Computed values

benzotriazole adsorbed on bare RuO2(110), coverage 0.85 per nm², intact by vdW-DF2 (remark: at best metastable, as a reacted form is lower in r2SCAN+rVV10) -> shortest bond from adsorbate N to surface Ru 2.28 Å
(100) facet of HfF₄, reaction Hf(HCOO)* + F* + HCOOH(g) → Hf(HCOO)2* + HF(g) at a top Hf atom (originally bonded to 6 F), in-plane supercell area: 1.52 nm2 by HSE06-D3(BJ)//r2SCAN+rVV10 (remark: not checked against measurements) -> reaction energy of the ligand's uptake -0.16 eV
clean Ru(0001), reaction Ru(dmbd)(CO)3 → Ru(dmbd)(CO)2* + CO* (Ru(dmbd)(CO)3 = tricarbonyl(2,3-dimethylbutadiene)ruthenium) at a full inhibitor layer of 3-hexyne (bound by hexyne → C6H9* + ½ H2; 3.2 per nm²), 1.57 nm² periodic slab model by r2SCAN+rVV10 (remark: not checked against measurements) -> transition-state energy (relative to the separated reactants) 1.40 eV, activation barrier (from the adsorbed state) 1.90 eV, reaction energy (from the separated reactants to the adsorbed products) -0.58 eV
N on O's site in amorphous Ga-Zn oxide (Ga:Zn = 5:1), at an O site originally bonded to Ga at 1.85 Å, Ga at 1.85 Å, Ga at 1.89 Å by HISS (remark: a learned potential made the glass; not checked against measurements, and a related check on crystals missed; a single hole may be bound too weakly; one site in one model) -> transition level below conduction band (+1/0) 1.05 eV, transition level below conduction band (0/-1) 2.04 eV, transition level above valence band (+1/0) 3.40 eV, transition level above valence band (0/-1) 2.40 eV
tetragonal perovskite barium metatitanate, sodium in an interstitial position (Naᵢ), chemical potentials referenced to the elemental phases by rev-vdW-DF2 with HSE06 band edges (remark: the perfect host is probably unstable at 0 K; a lower state may be missing; not checked against measurements) -> formation energy with Fermi level in mid gap 1.65 eV, most stable charge with Fermi level in mid gap 1 e
dissociative ionization of gaseous NbF₄Cl into NbF₃Cl + F⁺ + 2 e⁻ by electron impact by PBE0-D3(BJ)//ωB97X-D3(BJ) (remark: not checked against measurements) -> thermochemical threshold energy at 0 K 22.42 eV
α-quartz silicon(IV) oxide, hydrogen–carbon complex (Hᵢ–C_O), total magnetic moment 1 μB for q = 0 and 0 μB for q = -1 by HSE (remark: such values missed their lab check) -> relaxation energy (charge 0, from the geometry of charge -1) 1.18 eV, Huang Rhys factor (charge 0, from the geometry of charge -1) 20, effective phonon energy (charge 0, along the 0/-1 configuration coordinate) 50 meV, relaxation energy (charge -1, from the geometry of charge 0) 1.17 eV, Huang Rhys factor (charge -1, from the geometry of charge 0) 19, effective phonon energy (charge -1, along the 0/-1 configuration coordinate) 52 meV
SiHCl₃ on the Si-terminated (021) facet of TiSi₂ in the C49 structure (axis convention a < c < b) by r2SCAN+rVV10//rev-vdW-DF2 (remark: the same calculation in rev-vdW-DF2 missed its lab check) -> adsorption energy (negative if bound) -0.35 eV, formation energy (against HCl(g), SiH4(g) and H2(g)) -2.88 eV